First-principles data

Task: estimate the DD-r2SCANH with spin-orbit coupling result for Cd4ZnTe5 in #160.
Answer: excess of the least direct gap over the band gap by DD-r2SCANH 0.00 eV

Task: estimate the DFT (r2SCAN) result for BaPd5P3 in Cmcm.
Answer: plasma energy in r2SCAN 2.55 eV, resistivity at 300 K of a square wire 8 nm wide in r2SCAN 67.5 μΩ cm, phonon-limited resistivity at 77 K by Ziman's formula in r2SCAN 16.07 μΩ cm, Drude lifetime of the electrons at 300 K in r2SCAN 8.6 fs, rise of the phonon-limited resistivity with temperature at 300 K in r2SCAN 0.358 % per K and ratio of the highest to the lowest resistivity by direction in r2SCAN 3.43

Q: What does r2SCAN, from the Fermi surface give for Ta3S4 in #176?
A: The mean plasma frequency is 1.94 eV.

Q: What does DFT (r2SCAN) give for a (10-11)-oriented surface of FeSn2 in #180?
A: The work function is 4.31 eV.

Task: estimate the DD-r2SCANH with spin-orbit coupling result for Na2CaBi2Nb4O15 in #36.
Answer: excess of the least direct gap over the band gap by DD-r2SCANH 0.00 eV

Q: What does DFT (r2SCAN) give for CaFe3Al9 in C2/m?
A: The energy of formation is -0.27 eV per atom.

Q: What does Boltzmann equation in PET-MAD, on a structure that the potential relaxed and DFT didn't give for BaZrTe3 in #62 (temperature: 300, grain: 20)?
A: The mean lattice thermal conductivity at 300 K by the Boltzmann equation in a learned potential is 0.99 W/(m K), the lattice thermal conductivity in its best direction at 300 K by the Boltzmann equation in a learned potential is 1.18 W/(m K), the lattice thermal conductivity in its worst direction at 300 K by the Boltzmann equation in a learned potential is 0.80 W/(m K), the ratio of the best direction's lattice thermal conductivity to the worst's at 300 K by the Boltzmann equation in a learned potential is 1.47, the mean lattice thermal conductivity with one isotope of each element at 300 K by the Boltzmann equation in a learned potential is 1.00 W/(m K) and the mean width of the phonons, as a share of their frequency, at 300 K by the Boltzmann equation in a learned potential is 4.66 %.

Task: estimate the G0W0@r2SCAN result for Ag2BeSiS4 in #82 (gap: G0W0, wavelength: 248, thickness: 500).
Answer: calculated band gap by G0W0 to which the spectrum is moved 3.61 eV

Task: estimate the DFT (r2SCAN) result for Co2ZnSi in #225.
Answer: largest atomic moment 0.63 μB, magnetisation 0.00 T, size of the spin polarisation at Fermi level 0.00 % and lead of parallel spins over the best other order -30 meV per magnetic atom

Q: What does r2SCAN+rVV10 give for Cu2CdSnTe2S2 in #5?
A: The density is 5.62 g/cm³, the energy above competing phases is 36 meV/atom and the cohesive energy is 3.39 eV/atom.

Task: estimate the Boltzmann equation in r2SCAN+rVV10 result for SiTe in Cmc21.
Answer: share of the lattice thermal conductivity that is tunnelling between modes at 300 K by the Boltzmann equation in r2SCAN 0.00 %, ratio of the lattice thermal conductivity in r2SCAN with dispersion forces at 300 K in the best direction to that in the worst 8.81, lattice thermal conductivity in its worst direction at 300 K by the Boltzmann equation in r2SCAN 1.58 W/(m K), mean width of the phonons, as a share of their frequency, in r2SCAN with dispersion forces at 300 K 0.8 % and mean lattice thermal conductivity at 300 K by the Boltzmann equation in r2SCAN 9.56 W/(m K)

Task: estimate the DFT (r2SCAN) result for a (130)-oriented surface of KTb2CuSe4 in #63 (remark: 4f levels left out).
Answer: ionization potential 4.56 eV

Task: estimate the Boltzmann equation in r2SCAN result for Cu2ZnSiTeSe3 in #1 (temperature: 300, grain: 20).
Answer: mean lattice thermal conductivity at 300 K by the Boltzmann equation in r2SCAN 4.58 W/(m K), lattice thermal conductivity in its worst direction at 300 K by the Boltzmann equation in r2SCAN 4.37 W/(m K), ratio of the best direction's lattice thermal conductivity to the worst's at 300 K by the Boltzmann equation in r2SCAN 1.07, mean width of the phonons, as a share of their frequency, at 300 K by the Boltzmann equation in r2SCAN 2.34 %, share of the lattice thermal conductivity that is tunnelling between modes at 300 K by the Boltzmann equation in r2SCAN 2.33 % and mean lattice thermal conductivity in r2SCAN at 300 K in grains of 20 nm 1.18 W/(m K)

Q: What does DFT (r2SCAN) give for Ni5Zn2Sb in Cmmm?
A: The energy of formation is -0.12 eV per atom.

Task: estimate the r2SCAN+rVV10 result for Ca(SH)I in P63mc.
Answer: energy of formation -1.36 eV per atom

Q: What does DFT (r2SCAN) give for a (10-1)-oriented surface of Hf3ZrO8 in #3?
A: The surface energy is 1.80 J/m².